Relaxed structures from a DFT study of C on N's site next to P on Si's site in Si2N2O (Cmc21)

They can include metastable forms, forms that only their symmetry keeps from distorting, and reference structures, such as a clean host or a free molecule. Many lattices were held, and may come from another functional. Learned potentials proposed many of the starting structures, and made any amorphous part.

A supercell with the defect (1 C, 63 N, 32 O, 1 P and 63 Si atoms, charge -1, net moment 1 μB), relaxed in HSE06:
160
Lattice="4.4423 8.2515 -9.7118 -4.4423 -8.2515 -9.7118 -13.327 -2.7505 0" pbc="T T T"
N -1.966 -0.686 -18.635
Si -11.828 -3.555 -17.023
Si -10.499 -0.861 -17.015
Si -7.338 -0.843 -17.01
Si -1.592 -0.821 -16.961
O -8.911 -1.168 -16.799
O -13.38 -3.89 -16.593
N -6.972 0.667 -16.254
N -11.402 -2.067 -16.212
N -6.405 -2.077 -16.242
N -2.535 -2.071 -16.234
N -2.006 0.685 -16.218
Si -10.469 -4.663 -14.589
Si -7.315 -4.682 -14.558
Si -11.769 -1.924 -14.559
Si -6.03 -1.932 -14.568
Si -2.884 -1.928 -14.562
Si -10.464 0.819 -14.574
Si -7.32 0.813 -14.577
Si -1.587 0.827 -14.563
O -8.889 -4.361 -14.34
O -4.459 -1.617 -14.313
O -8.89 1.136 -14.327
O -0.017 1.139 -14.303
N -10.817 -6.172 -13.811
N -11.374 -3.426 -13.802
N -6.402 -3.435 -13.804
N -2.489 -3.435 -13.815
N -10.851 -0.675 -13.801
N -6.953 -0.693 -13.817
N -1.968 -0.681 -13.803
N -6.373 2.041 -13.841
N -2.488 2.081 -13.806
Si -5.994 1.895 -12.163
Si -10.423 -6.318 -12.143
Si -7.268 -6.332 -12.106
Si -11.751 -3.579 -12.139
Si -6.018 -3.578 -12.134
Si -2.865 -3.589 -12.144
Si -10.466 -0.825 -12.137
Si -7.32 -0.834 -12.141
Si -1.571 -0.833 -12.138
Si -2.86 1.917 -12.139
Si -1.563 4.672 -12.141
Si 1.593 4.688 -12.134
O -8.849 -6.649 -11.895
O -13.324 -3.907 -11.901
O -4.443 -3.891 -11.908
O -8.894 -1.155 -11.901
O -4.423 1.549 -11.923
O 0.016 4.37 -11.904
N -15.279 -7.587 -11.402
N -11.328 -7.563 -11.38
N -10.823 -4.818 -11.384
N -6.935 -4.812 -11.364
N -11.388 -2.068 -11.38
N -6.397 -2.073 -11.382
N -2.489 -2.079 -11.383
N -10.829 0.684 -11.378
N -6.933 0.668 -11.396
N -1.934 0.677 -11.38
N -6.344 3.392 -11.44
N -2.481 3.425 -11.385
N 1.979 6.194 -11.372
P -16.368 -10.109 -9.751
Si -14.924 -7.446 -9.727
Si -11.754 -7.433 -9.721
Si -10.473 -4.668 -9.709
Si -7.345 -4.664 -9.699
Si -11.76 -1.918 -9.709
Si -6.019 -1.925 -9.71
Si -2.866 -1.928 -9.712
Si -10.448 0.828 -9.709
Si -7.294 0.841 -9.72
Si -1.575 0.83 -9.706
Si -6.053 3.632 -9.747
Si -2.885 3.576 -9.716
Si -1.571 6.32 -9.713
Si 1.583 6.329 -9.701
Si -6.025 -7.397 -9.605
O -13.337 -7.149 -9.493
O -8.911 -4.3 -9.474
O -4.442 -1.616 -9.476
O -8.875 1.137 -9.478
O -0.003 1.157 -9.461
O -4.447 3.884 -9.498
O 0.003 6.632 -9.476
N -15.348 -8.937 -8.973
N -11.371 -8.936 -8.961
O -4.568 -6.993 -8.996
N -10.847 -6.18 -8.957
N -11.405 -3.432 -8.96
N -6.4 -3.432 -8.951
N -2.485 -3.429 -8.956
N -10.828 -0.682 -8.958
N -6.93 -0.676 -8.961
N -1.954 -0.678 -8.952
N -6.375 2.078 -8.981
N -2.495 2.07 -8.951
N -1.955 4.816 -8.957
N 1.951 4.817 -8.953
C -7.097 4.879 -9.047
N -7.062 -6.184 -8.947
Si -10.491 -6.334 -7.283
Si -7.358 -6.32 -7.263
Si -11.762 -3.572 -7.284
Si -6.017 -3.577 -7.282
Si -2.863 -3.584 -7.283
Si -10.451 -0.824 -7.287
Si -7.301 -0.814 -7.288
Si -1.582 -0.824 -7.278
Si -2.881 1.925 -7.28
Si -6.029 1.958 -7.308
Si -1.581 4.666 -7.285
Si 1.566 4.674 -7.284
O -0.008 4.34 -7.052
O -8.926 -6.642 -6.994
O -13.335 -3.881 -7.038
O -4.442 -3.884 -7.043
O -8.876 -1.14 -7.048
O -4.455 1.628 -7.04
N -15.278 -7.584 -6.534
N -10.851 -4.824 -6.539
N -6.945 -4.813 -6.523
N -11.372 -2.067 -6.538
N -6.383 -2.063 -6.531
N -2.483 -2.075 -6.518
N -10.826 0.687 -6.538
N -6.929 0.693 -6.54
N -1.966 0.678 -6.515
N -6.428 3.446 -6.535
N -2.49 3.423 -6.517
Si -10.461 -4.688 -4.869
Si -7.311 -4.667 -4.85
Si -11.737 -1.929 -4.86
Si -5.997 -1.918 -4.863
Si -10.442 0.831 -4.867
Si -7.292 0.842 -4.867
Si -2.845 -1.915 -4.841
Si -1.561 0.832 -4.847
O -8.887 -4.358 -4.626
O -4.423 -1.608 -4.615
O -8.869 1.156 -4.627
O 0.014 1.158 -4.633
N -11.388 -3.451 -4.136
N -6.385 -3.423 -4.101
N -2.476 -3.425 -4.094
N -10.801 -0.682 -4.13
N -6.894 -0.661 -4.111
N -1.937 -0.665 -4.07
N -2.47 2.074 -4.074
Si -10.411 -0.838 -2.456
Si -11.688 -3.588 -2.438
Si -7.26 -0.807 -2.44
Si -1.522 -0.807 -2.394
O -13.279 -3.876 -2.205
O -8.827 -1.07 -2.219
N -11.194 -2.131 -1.726
N -6.374 -2.07 -1.677
N -1.872 0.706 -1.608
